tetragonal In5YLa4 in P4/mmm
functional: PBEsol
elastic constant C33: 64.14 GPa
elastic constant C44: 41.11 GPa
Poisson's ratio (Hill average): 0.333
longitudinal speed of sound in a polycrystal: 3.449 km/s
transverse speed of sound in a polycrystal: 1.727 km/s
elastic Debye temperature: 188.4 K

tetragonal SnPd5Y in P4/mmm
functional: HSE06
elastic constant C33: 175.9 GPa
elastic constant C44: 65.31 GPa
Poisson's ratio (Hill average): 0.335

tetragonal AgTi2ZrN in P4/mmm
functional: HSE06
elastic constant C33: 362.2 GPa
elastic constant C44: 83.82 GPa
Poisson's ratio (Hill average): 0.257

WTiC2 in P31m
functional: PBEsol
elastic constant C33: 488.5 GPa
elastic constant C44: 116.6 GPa
Poisson's ratio (Hill average): 0.352
longitudinal speed of sound in a polycrystal: 6.161 km/s
transverse speed of sound in a polycrystal: 2.946 km/s
elastic Debye temperature: 443.4 K